Calculated properties

PET-OMat-S (machine-learned potential) gives HfZr2Zn3 (P4/mmm) a lowest ω_opt(Γ) (< 0 if imaginary) of 82.74 cm-1.
DFT-LDA predicts that Sc2CdSeTe3 (P1, No. 1) has a lowest ω_opt(Γ) (< 0 if imaginary) of 38.09 cm-1.
rVV10 predicts that ordered SnS0.5Se0.5Te (P3m1, No. 156) has a lowest ω_opt(Γ) (< 0 if imaginary) of 21.18 cm-1.
HSE12 gives Bi2CdSrCs2 (P-4m2, No. 115) a lowest ω_opt(Γ) (< 0 if imaginary) of 38.73 cm-1.